1. Nb$_{3}$Cr in Immm: MACE-MPA-0 (machine-learned potential) Hill-averaged shear modulus G$_{H}$ 40.46 GPa, E$_{VRH}$ 113.7 GPa, VRH Poisson's ratio 0.405, aggregate compressional wave velocity V$_{P}$ 5.492 km/s, polycrystalline shear wave velocity 2.199 km/s, Debye temperature derived from elastic moduli 291.8 K
2. Ca$_{2}$Pb$_{3}$O$_{8}$ in C2/m: SevenNet-0 (machine-learned potential) Hill-averaged shear modulus G$_{H}$ 33.48 GPa, E$_{VRH}$ 89.10 GPa, VRH Poisson's ratio 0.330, aggregate compressional wave velocity V$_{P}$ 4.455 km/s, polycrystalline shear wave velocity 2.242 km/s, Debye temperature derived from elastic moduli 297.6 K
3. Ti$_{2}$NbC in C2/m: MACE-MPA-0 (machine-learned potential) Hill-averaged shear modulus G$_{H}$ 69.13 GPa, E$_{VRH}$ 181.6 GPa, VRH Poisson's ratio 0.313, aggregate compressional wave velocity V$_{P}$ 6.615 km/s, polycrystalline shear wave velocity 3.449 km/s, Debye temperature derived from elastic moduli 473.0 K
4. CaSF in C2/m: DFT-LDA Hill-averaged shear modulus G$_{H}$ 16.20 GPa, E$_{VRH}$ 45.24 GPa, VRH Poisson's ratio 0.397
5. Al2Sn4O11 in P-1: rVV10 Hill-averaged shear modulus G$_{H}$ 59.83 GPa, E$_{VRH}$ 155.8 GPa, VRH Poisson's ratio 0.302
6. NaAlP2Se3S3 in P1: PET-MAD-S 1.6+D3(BJ) (machine-learned potential) Hill-averaged shear modulus G$_{H}$ 16.90 GPa, E$_{VRH}$ 42.30 GPa, frequency of the highest optical mode at Γ in the computed cell 532.0 cm^-1, E$_{mix}$ (ref. NaAlP$_{2}$Se$_{6}$ and NaAlP$_{2}$S$_{6}$, both C2) 5.246 meV/atom, VRH Poisson's ratio 0.251
7. In$_{5}$Al$_{2}$As$_{4}$P$_{3}$ in R3m: SevenNet-l3i5 (machine-learned potential) Hill-averaged shear modulus G$_{H}$ 28.77 GPa, E$_{VRH}$ 73.90 GPa, stiffness matrix element C11 100.4 GPa, stiffness matrix element C12 37.65 GPa, stiffness matrix element C13 32.93 GPa, stiffness matrix element C33 106.4 GPa
8. SrCdH$_{2}$O$_{2}$F$_{2}$ in Pm: DFT (PBEsol) Hill-averaged shear modulus G$_{H}$ 21.37 GPa, E$_{VRH}$ 58.08 GPa, VRH Poisson's ratio 0.359, aggregate compressional wave velocity V$_{P}$ 4.680 km/s, polycrystalline shear wave velocity 2.196 km/s